Simulation summary

Formula & Symmetry & Case & Functional & Remark & Result \\
\hline
Al5As2Sb3 & Cm & Sn substituting for Sb (site 2 of 2), 1 in 9 & r²SCAN+rVV10 & doubtful & total spin magnetic moment of the cell 0.000 Bohr magnetons; max. atomic spin moment ms 0.000 Bohr magnetons \\
W2MoSiC4 & P3m1 & (11-20) surface plane, 6.2 Å thin film & DFT (PBEsol) & doubtful: the cell isn't fully relaxed & electronic density of states near the Fermi level (within about 0.2 eV) 0.351 states/eV per atom \\
TaCo2Al & Fm-3m & Mn substituting for Al, 1 in 8 & DFT (r2SCAN) & - & electronic density of states near the Fermi level (within about 0.4 eV) 0.240 states/eV per atom; spin polarisation of the electronic states near the Fermi level 96.83 %; total spin magnetic moment of the cell 20 Bohr magnetons; max. atomic spin moment ms 3.645 Bohr magnetons \\
Rb2IrO2F4 & C2/m & (110) surface plane, 5.2 Å thin film & DFT (r2SCAN) & - & surface energy σ 0.3 J m⁻² \\
Ta-Au-Al compound Ta2AuAl & - & (110)-cut slab, approximately 8 Å thick & DFT (PBEsol) & - & lattice parameter a 4.022 Å; cell parameter along the b axis 8.292 Å; average nearest-neighbor distance 2.723 Å; geometric thickness (center to center of the outermost atoms) 6.309 Å \\
Rb2PdF3Br & Amm2 & (110) surface plane, 5.4 Å thin film & DFT (r2SCAN) & doubtful: the cells may differ in a second way, such as a distortion that only some of them made, so their differences needn't come from the stated change & calculated band-gap energy 1.6 eV \\
Y6As5S & C2/m & gadolinium substitutional on yttrium (GdY) (site 2 of 2), 1-in-18 replacement & SevenNet-0 (machine-learned potential) & - & substitutional energy 0.0 eV \\
TiNi2ZnAl4 & I4/mmm & Ta substituting for Ti, 1 in 4 & DFT (r2SCAN) & - & electronic density of states near the Fermi level (within about 0.4 eV) 0.367 states/eV per atom \\
Sc5SiS5 & C2/m & (100) surface plane, 16.5 Å thin film & BEEF-vdW & - & electronic density of states near the Fermi level (within about 0.2 eV) 0.346 states/eV per atom \\
ZrPtSSe3 & Pm & two-dimensional (2D) nanosheet, 2-layer stack & rVV10 & doubtful & CBM effective mass 0.48 m_0 \\
Pt7Ni & Fm-3m & Ag substituting for Ni, 1 in 4 & DFT (r2SCAN) & - & electronic density of states near the Fermi level (within about 0.4 eV) 1.203 states/eV per atom; spin polarisation of the electronic states near the Fermi level -21.86 %; total spin magnetic moment of the cell 8.115 Bohr magnetons; max. atomic spin moment ms 1.148 Bohr magnetons \\
Y3AsS2 & Immm & - & DFT (PBEsol) & - & mean atomic volume 22 Å³/atom \\
Cu-In-Sn compound Cu2InSn & Pmmn & (100) surface plane, 8.2 Å thin film & HISS+SOC & - & calculated band-gap energy 0.0 eV \\
Zr6Al2P & P31m & neutral Al-on-P antisite, 54-atom cell & DFT (PBEsol) & - & electronic density of states near the Fermi level (within about 0.4 eV) 1.064 states/eV per atom \\
TaReSi (tantalum rhenium silicide) & P-62m & - & DFT (r2SCAN) & - & formation enthalpy -0.5 eV atom⁻¹ \\
Zr-Pd-In compound ZrPdIn2 & P4/mmm & neutral zirconium-on-palladium antisite defect (ZrPd), 32-atom simulation cell, with respect to the elemental phases & DFT (r2SCAN) & - & energy of formation 1.6 eV \\
ZnTiF6 (zinc titanium fluoride) & Fm-3m & neutral zinc-on-titanium antisite defect (ZnTi), supercell size: 32 atoms & DFT (r2SCAN) & doubtful: two programs disagree under PBEsol & calculated largest spacing between adjacent energy levels near the Fermi level 3.727 eV \\
RbKAuSb & P21/m & neutral Rb vacancy, 32-atom cell, from the pure elements & MACE-MPA-0 (machine-learned potential) & - & energy of formation 0.8 eV \\
Cd3ZnTeSe3 & Cm & - & optB88-vdW & doubtful: it includes the strain energy of another functional's geometry & mixing energy relative to Cd3ZnTe4 and Cd3ZnSe4 in the I-42m structure 7.428 meV per atom \\
Zr3VIn2C2 (zirconium vanadium indium carbide) & P3m1 & (11-20) surface plane, 8.1 Å thin film & DFT-LDA & doubtful: it includes the strain energy of another functional's geometry & surface energy σ 2.2 J m⁻² \\
RbK2SbBr6 & R3 & tellurium substitutional on bromine (TeBr) (site 2 of 2), 1-in-18 replacement & DFT (r2SCAN) & - & total spin magnetic moment of the cell 1 Bohr magnetons; max. atomic spin moment ms 0.446 Bohr magnetons \\
β-MoNi4 & - & (100) surface plane, 8.5 Å thin film & hybrid DFT (HSE06) & - & electronic density of states near the Fermi level (within about 0.2 eV) 0.513 states/eV per atom \\
Ba-Pt-In compound BaPt2In & P6_3/mmc & - & DFT (r2SCAN) & - & mean atomic volume 26 Å³/atom \\
ScAgH4Cr2O10 & P-1 & neutral H interstitial, 36-atom cell & hybrid DFT (HSE06) & - & calculated occupied-unoccupied gap 2.605 eV; total spin magnetic moment of the cell 1 Bohr magnetons \\
Na2Li2PbSb2 & R-3m & (10-11) surface, 8.4 Å film & HISS+SOC & - & IP 4.0 eV \\
Al4Se4TeS & Pmm2 & - & hybrid DFT (HSE06) & - & density 3.449 g/cm³; average nearest-neighbor distance 2.368 Å; lattice parameter a 7.126 Å; cell parameter along the b axis 7.131 Å; c-axis lattice parameter 11.06 Å; average bond length from Al to its 4 closest atoms 2.422 Å \\
Zr-Ni-Ga compound ZrNi4Ga & F-43m & neutral gallium-on-zirconium antisite defect (GaZr), supercell size: 24 atoms & DFT (r2SCAN) & - & average nearest-neighbor outward relaxation at the defect site -0.044 Å; maximum change in position of a host atom 0.290 Å \\
BaPbUCoO6 & F-43m & - & DFT (PBEsol) & - & net magnetization 0.3 Bohr magnetons per atom \\
Rh3Bi2S2 (rhodium bismuth sulfide) & R-3m & aluminum substitutional on rhodium (AlRh), 1-in-12 replacement & hybrid DFT (HSE06) & - & substitutional energy 0.1 eV \\
BaRh6Si4 & P-6m2 & Ga substituting for Si (9-fold site), 1 in 12 & HSE12s & - & electronic density of states near the Fermi level (within about 0.4 eV) 0.276 states/eV per atom \\
Y2InAlN4 (yttrium indium aluminum nitride) & Pm & neutral yttrium-site vacancy (VY) (site 1 of 2), supercell size: 32 atoms & HSEsol & - & calculated occupied-unoccupied gap 0.802 eV; total spin magnetic moment of the cell 3 Bohr magnetons; max. atomic spin moment ms 0.529 Bohr magnetons \\
Ge2Te3 & R-3m & two-dimensional (2D) nanosheet, 1 layer thick & rev-vdW-DF2 & - & electron work function 5.1 eV \\